tetragonal germanium dioxide, Cd substitutional on Ge (CdGe), charge -1, spin 1/2, about D2h symmetry, nucleus: Ge with 6 O at 1.85 to 1.91 Å, 3.45 Å from the atom with the most spin, mean of 4 alike | HSE06 | C_Q(⁷³Ge) 12.0 MHz | η_EFG 0.55 | net unpaired spin inside the atomic Voronoi polyhedron -0.001 electrons | s-orbital spin population in the atom's PAW sphere -0.001 electrons | p-orbital spin population in the atom's PAW sphere -0.001 electrons | d-projected spin magnetization within the atom's PAW sphere 0.001 electrons